First-principles data

1. Cs3LiGe4 in Pnma: PBE+D3(BJ) (remark: doubtful) mean electron effective mass 0.39 electron masses
2. CdZnS2 in Cm, +3.6% shear strain between [100] and [010]: PBE mean electron effective mass 0.16 electron masses
3. HfMgO₃ in P4mm, in the MgTiO₃ lattice: optB88-vdW mean electron effective mass 0.39 electron masses
4. BaPSe₃ in P2₁/c, in the BaPS₃ lattice: PBEsol mean electron effective mass 0.61 electron masses
5. pre-perovskite TiPbO₃ in I4/m: LDA mean electron effective mass 1.07 electron masses
6. ordered Sn₀.₅Ge₀.₅N in Ima2, under biaxial strain of -1% in the (001) plane: PBE (remark: doubtful: the differences between the cells may be largely numerical noise or rounding) mean electron effective mass 0.27 electron masses
7. TaNbV2O10 in Amm2, +2% biaxial strain in the (001) plane: PBE (remark: doubtful) mean electron effective mass 1.22 electron masses
8. Cu₇InO₄ in C2/m, +1% strain applied along the [001] axis: PBE mean electron effective mass 0.20 electron masses